Task: estimate the r²SCAN on r²SCAN+rVV10 geometries result for a free-standing HfO2 slab (parent phase: tetragonal P42/nmc, orientation: (101), cation layers: 6) (indexed on a 3.6 × 3.6 × 5.2 Å cell, bare, doped with 1 Ce for Hf per 45 Å² cell, dopants in the middle layers) (remark: not checked against measurements).
Answer: solution energy (taking up fluorite CeO2 and giving off monoclinic HfO2) 0.385 eV per Ce and magnitude of the change on doping in the vacuum-level step 0.01 eV